crystal; space group; case; method; isotropic ¹³C hyperfine coupling constant [MHz]; dipolar part of the ¹³C hyperfine interaction, (A∥ − A_iso)/2 [MHz]; atomic spin population (Voronoi partitioning) [electrons]
3C-SiC; F-43m; Pt on Si's site, 3C polytype, charge +1, spin 1/2, about C1 symmetry, nucleus: C with 4 Si at 1.88 to 1.89 Å, 4.76 Å from the atom with the most spin, mean of 2 alike; DD-PBE0 on HSE06 geometries; 16.9; 2.88; 0.027
diamond (C); -; Sn_C-Mg_C complex, charge +1, spin 1/2, about Cs symmetry, nucleus: C with 3 C at 1.50 to 1.52 Å and 1 Sn at 1.99 Å, with the most spin, mean of 2 alike; PBEsol on HSE06 geometries; 18.5; 16.6; 0.136